[DFT (r2SCAN)] Al2GaP2As (P3m1), (11-20) surface, 3.9 Å film: E_vac − E_CBM = 3.65 eV
[HSE06@PBE] InGaAlSb3 (Imm2), (010) surface, 8.9 Å film: E_vac − E_CBM = 3.74 eV
[hybrid DFT (HSE06)] tetragonal HfTiO₄ (I4̄m2, tetragonal), (100) surface plane, 3.9 Å film: E_vac − E_CBM = 2.99 eV
[DFT (LDA)] trigonal CaGaAl₂As (P3m1, trigonal), (112̄0) surface plane, 4.2 Å film: E_vac − E_CBM = 3.80 eV
[DFT-PBE] MoS₂, two-dimensional (2D) nanosheet: E_vac − E_CBM = 4.17 eV
[DFT-PBE] Sb2SeS2, sheet (remark: doubtful): E_vac − E_CBM = 4.22 eV
[LAK] marcasite-type OsP₂, (010) surface plane, 11.8 Å film: E_vac − E_CBM = 4.78 eV
[DFT-PBEsol] B1 PbSe, (110) surface plane, 8.7 Å film: E_vac − E_CBM = 3.67 eV [lab value: PbSe (Fm-3m): electron affinity = 4.2 eV]